Calculated properties

At the DFT (PBEsol) level, Al₄NPAs₂ (P4̄m2) shows a hole conductivity effective mass (directional harmonic mean) of 0.289 m₀, a G_VRH of 47.14 GPa, an aggregate Young's modulus Y (VRH) of 120.9 GPa, an elastic stiffness coefficient c11 of 171.9 GPa and an elastic stiffness coefficient c12 of 52.01 GPa. According to rev-vdW-DF2, Zr₄SSe₆Te (Cm) has a formation enthalpy of -1.20 eV per atom.